Task: estimate the HSE06 ΔSCF on r²SCAN+rVV10 geometries result for a surface Hf atom (bonded to 6 O, and to Cl of the adsorbate; 1.5 Å below the adsorbate-free surface's top heavy atom) beside intact adsorbed GeCl4 on hydroxylated monoclinic HfO₂(1̄11) surface (2.3 terminal OH/nm², 2.3 bridging OH/nm²) (at a coverage of 0.76/nm²) (remark: its lab check passed, but had no case like this; its calibration, in a metal, may not carry over; at best metastable, as a reacted form is lower; less sure for a transition metal in a compound).
Answer: Hf 4f7/2 core-level binding energy (CLBE, from the surface's pre-adsorption vacuum level, aligned to one measured peak) 21.64 eV